RPBE//rev-vdW-DF2 gives CF3CO adsorbed on Ir(211) (remark: the same calculation in rev-vdW-DF2 missed its lab check) a formation energy (against H2O(g), CH4(g), HF(g) and H2(g)) of 4.29 eV.
r²SCAN gives a substitutional chlorine impurity (Cl_O) in amorphous In-Ga-Zn-O of composition In:Ga:Zn = 2:3:1 (site average, E_F at the conduction-band edge, referenced to ½Cl₂ and ½O₂) (remark: a learned potential made the glass; not checked against measurements) a formation energy (charge +1) of 1.91 eV.